| compound | symmetry | system | theory | result |
|---|---|---|---|---|
| GaNb$_{5}$ | #65 | - | linear response in r²SCAN | EPC constant λ 0.78 |
| Na4CuO3 | Cc | temperature: 300 | Boltzmann equation in r²SCAN | mean fractional phonon linewidth at T = 300 K from r²SCAN Boltzmann transport calculations 7.03 %; fractional contribution of intermode tunnelling to κ$_{ph}$ at T = 300 K from the phonon Boltzmann equation in r2SCAN 50.23 % |
| Ga2TeSe2 | I41md | temperature: 900, bands: hse06, carriers: electrons, doping: 19 | strained cells' levels (r²SCAN, without spin-orbit coupling) | CBM deformation potential E$_{def}$ 0.8 eV |
| BiSbTe2S | R3m | - | rev-vdW-DF2 | mean atomic volume 30.9 Å³/atom |
| TaInCa$_{2}$O$_{6}$ | #14 | - | r²SCANh | theoretical electronic band gap 5.54 eV |
| NiScSi | #62 | - | anisotropic Eliashberg theory in r²SCAN | r2SCAN superconducting critical temperature from the anisotropic Eliashberg equations with any spin–orbit coupling (SOC) correction applied 0.2 K |
| Rh$_{3}$YAs$_{2}$ | #12 | - | r2SCAN meta-GGA | mean atomic volume 16.7 Å³/atom |
| Sn$_{4}$AuK$_{3}$ | #59 | - | r²SCAN+rVV10 | formation enthalpy -0.38 eV per atom |
| Ag2BeS4Si | I-4 | - | an optimally tuned hybrid with spin-orbit coupling | theoretical electronic band gap 3.89 eV |
| chalcopyrite SnMgSb$_{2}$ | - | - | Boltzmann equation in r²SCAN+rVV10 | fractional contribution of intermode tunnelling to κ$_{ph}$ at T = 300 K from the phonon Boltzmann equation in r2SCAN 0.97 %; lattice thermal conductivity anisotropy ratio κ$_{max}$/κ$_{min}$ at 300 K (BTE, r2SCAN) 1.01; lowest directional κ$_{L}$ at 300 K (r2SCAN, phonon BTE) 7.88 W m⁻¹ K⁻¹; mean fractional phonon linewidth at T = 300 K from r²SCAN Boltzmann transport calculations 0.93 %; κ$_{l}$,avg (300 K, phonon BTE, r2SCAN) 7.90 W m⁻¹ K⁻¹ |
| CsBa2Bi2O7 | I4mm | - | r2SCAN meta-GGA | ρ$_{calc}$ 7.35 g/cc; E$_{hull}$ (compound itself excluded from the hull) 8 meV atom⁻¹; crystal binding energy relative to isolated atoms 4.28 eV per atom; DOS(E$_{F}$) 0.10 per eV per atom |
| BeMgSe$_{2}$ | #122 | - | r2SCAN meta-GGA | mean atomic volume 21.3 Å³/atom |